Calculated properties

HfO$_{2}$, tetragonal, S.G. P42/nmc, 6.25% of cation sites occupied by Ti, on a (001) polar-phase template at -1% epitaxial strain, in its own energetically favored orientation, one Hf$_{30}$Ti$_{2}$O$_{64}$ quasirandom configuration; r2SCAN+rVV10 (remark: this method missed its lab check; the tetragonal cell is distorted, and is tetragonal only on average); relative energy with respect to the ferroelectric Pca2_1 film 61.4 meV per formula unit
polar orthorhombic (Pca21) HfO2 with Sr on 3.12% of the cation sites and compensating vacancies on 1.56% of the O sites, clamped to the polar phase's (001) plane at +3% biaxial strain, in its own lowest orientation, one quasi-random Hf31SrO63 cell; LDA (remark: not checked against measurements); relative energy with respect to the ferroelectric Pca2_1 film -25.9 meV per formula unit
Y:Hf$_{0.5}$Zr$_{0.5}$O$_{2}$ in the antipolar Pbca phase, 6.25 cation% Y, with compensating V_O on 1.56% of O sites, on a (001) polar-phase template at 0% epitaxial strain, in its own energetically favored orientation, one Hf$_{15}$Zr$_{15}$Y$_{2}$O$_{63}$ quasirandom configuration; HSE06 on r2SCAN+rVV10 geometries (remark: not checked against measurements); relative energy with respect to the ferroelectric Pca2_1 film -5.5 meV per formula unit
polar orthorhombic (Pca21) ZrO$_{2}$ with Ti on 6.25% of the cation sites, on a (111) polar-phase template at +1% epitaxial strain, in its own energetically favored orientation, one Zr$_{30}$Ti$_{2}$O$_{64}$ quasirandom configuration; HSE06 on r2SCAN+rVV10 geometries (remark: not checked against measurements); relative energy with respect to the ferroelectric Pca2_1 film 0.0 meV per formula unit
Sr:ZrO$_{2}$ in the antipolar Pbca phase, 3.12 cation% Sr, with compensating V_O on 1.56% of O sites, on a (001) polar-phase template at +2% epitaxial strain, in its own energetically favored orientation, one Zr$_{31}$SrO$_{63}$ quasirandom configuration; HSE06 on r2SCAN+rVV10 geometries (remark: not checked against measurements); relative energy with respect to the ferroelectric Pca2_1 film -16.7 meV per formula unit
P21/c Hf$_{0.5}$Zr$_{0.5}$O$_{2}$ with 6.25% of the cations replaced by La, charge-balanced by O vacancies at 1.56% site concentration, on a (111) polar-phase template at -3% epitaxial strain, in its own energetically favored orientation, one Hf$_{15}$Zr$_{15}$La$_{2}$O$_{63}$ quasirandom configuration; LDA (remark: not checked against measurements); relative energy with respect to the ferroelectric Pca2_1 film 31.0 meV per formula unit
antipolar orthorhombic (Pbca) HfO2, clamped to the polar phase's (011) plane at +2% biaxial strain, in its own lowest orientation; LDA (remark: not checked against measurements); relative energy with respect to the ferroelectric Pca2_1 film -9.6 meV per formula unit
Ca:Hf$_{0.5}$Zr$_{0.5}$O$_{2}$ in the antipolar Pbca phase, 3.12 cation% Ca, with compensating V_O on 1.56% of O sites, on a (001) polar-phase template at -2% epitaxial strain, in its own energetically favored orientation, one Zr$_{16}$Hf$_{15}$CaO$_{63}$ quasirandom configuration; r²SCAN (remark: not checked against measurements); relative energy with respect to the ferroelectric Pca2_1 film -41.8 meV per formula unit